Computed values

Ni6Ge2P (P-62m, no. 189) by r2SCAN → number of 3p electrons per phosphorus atom in filled states 3.8, P 3p-band center vs. E_F (occupied states) -6.48 eV
La2PdAg3Sn4 (P-4m2) by r2SCAN → number of 4d electrons per silver atom in filled states 9.7, Ag 4d-band center vs. E_F (occupied states) -5.45 eV, number of 5s electrons per tin atom in filled states 1.5, Sn 5s-band center vs. E_F (occupied states) -7.53 eV, number of 5p electrons per tin atom in filled states 2.9, Sn 5p-band center vs. E_F (occupied states) -2.77 eV